rutile SnO2 (P4_2/mnm), defect pair of a fluorine atom occupying an oxygen lattice site and a gallium atom occupying a tin lattice site
functional: HSE06
binding energy (positive if they attract) (F_O(+1) + Ga_Sn(0) → F_O–Ga_Sn(+1)): 0.49 eV
binding energy (positive if they attract) (F_O(+1) + Ga_Sn(-1) → F_O–Ga_Sn(0)): 0.79 eV

monoclinic HfO2, defect pair of a fluorine atom occupying an oxygen lattice site and the hafnium vacancy
functional: PBE0
remark: the host may rearrange around F_O–v_Hf(0); the host may rearrange around v_Hf(-1)
binding energy (positive if they attract) (F_O(+1) + v_Hf(-1) → F_O–v_Hf(0)): 1.05 eV

monoclinic ZrO2, defect pair of a fluorine interstitial defect and a fluorine interstitial defect
functional: HSE06
remark: the host may rearrange around F_i–F_i(0); the host may rearrange around F_i(0); F_i can rearrange into a lower defect
binding energy (positive if they attract) (F_i(0) + F_i(0) → F_i–F_i(0)): 1.72 eV

wurtzite AlN (P6_3mc), defect pair of a hafnium atom occupying an aluminum lattice site and a zinc atom occupying an aluminum lattice site
functional: HSE06
binding energy (positive if they attract) (Hf_Al(+1) + Zn_Al(0) → Hf_Al–Zn_Al(+1)): 0.16 eV
binding energy (positive if they attract) (Hf_Al(+1) + Zn_Al(-1) → Hf_Al–Zn_Al(0)): 0.65 eV
binding energy (positive if they attract) (Hf_Al(0) + Zn_Al(-1) → Hf_Al–Zn_Al(-1)): 0.21 eV

diamond cubic Si (Fd-3m), As on Si's site next to Ga on Si's site
functional: HSE06
binding energy (positive if they attract) (As_Si(+1) + Ga_Si(-1) → As_Si–Ga_Si(0)): 0.74 eV

4H-SiC, defect pair of an aluminum atom occupying a silicon lattice site and a fluorine interstitial defect
functional: HSE06
binding energy (positive if they attract) (Fermi level at the valence band's top): 1.09 eV
binding energy (positive if they attract) (Fermi level at mid-gap): -0.01 eV
binding energy (positive if they attract) (Fermi level at the conduction band's bottom): -0.15 eV
binding energy (positive if they attract) (between neutral defects): 2.97 eV

rutile GeO2, defect pair of a nitrogen atom occupying an oxygen lattice site and the oxygen vacancy
functional: PBE0
binding energy (positive if they attract) (N_O(0) + v_O(+2) → N_O–v_O(+2)): 0.43 eV
binding energy (positive if they attract) (N_O(-1) + v_O(+2) → N_O–v_O(+1)): 1.42 eV
binding energy (positive if they attract) (N_O(-1) + v_O(0) → N_O–v_O(-1)): 0.39 eV

fluorite CaF2, defect pair of the calcium vacancy and a native fluorine interstitial
functional: HSE06
remark: the host may rearrange around v_Ca(0)
binding energy (positive if they attract) (v_Ca(0) + F_i(0) → v_Ca–F_i(0)): 1.06 eV